Calculated properties

According to EOM-CCSD, CaMgS₂ (space group R3̄m) has an average optical absorption energy of the F center from EOM-CCSD of 3.35 eV, a photon energy hν of the lowest F-centre band component (EOM-CCSD) of 3.33 eV and a F-center band splitting (EOM-CCSD) of 0.04 eV.
At the EOM-CCSD level, zinc-blende MgS shows an average optical absorption energy of the F center from EOM-CCSD of 3.24 eV, a photon energy hν of the lowest F-centre band component (EOM-CCSD) of 3.236 eV and a F-center band splitting (EOM-CCSD) of 0.00 eV.
At the EOM-CCSD level, Rb₄BaI₆ (space group R3̄c) shows an average optical absorption energy of the F center from EOM-CCSD of 2.14 eV, a photon energy hν of the lowest F-centre band component (EOM-CCSD) of 1.91 eV and a F-center band splitting (EOM-CCSD) of 0.58 eV.
At the EOM-CCSD level, Cs2CaF4 (space group I4/mmm) shows an average optical absorption energy of the F center from EOM-CCSD of 3.02 eV, a photon energy hν of the lowest F-centre band component (EOM-CCSD) of 2.844 eV and a F-center band splitting (EOM-CCSD) of 0.54 eV.
According to EOM-CCSD, KNaO (space group P4/nmm) has an average optical absorption energy of the F center from EOM-CCSD of 3.74 eV, a photon energy hν of the lowest F-centre band component (EOM-CCSD) of 3.63 eV and a F-center band splitting (EOM-CCSD) of 0.16 eV.
According to EOM-CCSD, Rb₂K₂OBr₂ (space group I4/mmm) has an average optical absorption energy of the F center from EOM-CCSD of 2.11 eV, a photon energy hν of the lowest F-centre band component (EOM-CCSD) of 1.982 eV and a F-center band splitting (EOM-CCSD) of 0.38 eV.